Simulation summary

ωB97M-V/SMD//B3LYP-D4 gives the aqueous cleavage of the Ta-N bond of TaO(OH)2-NHTaO(OH)2 (a cluster model of the oxidised surface of a nitride of Ta) by H2O2 (keeping its O-O bond) (3 further explicit waters, etchant at 1 mol/L, a path on which the metal first binds the new group) (remark: this method missed its lab check; the metal has fewer neighbors than in many solids, so may react far more easily than its film; the metal may hold too few waters; ωB97M-V's barriers on metals are below measured ones; forms with a further bridge, which can be much lower, were left out) a continuum solvation contribution to ΔG‡ at 25 °C of 33.9 kJ/mol, a ΔZPE‡ at 25 °C of -3.8 kJ/mol, a thermal enthalpy term ΔH‡_therm of the Gibbs energy of activation at 25 °C of -2.2 kJ/mol and a −TΔS‡ at 25 °C of 3.9 kJ/mol.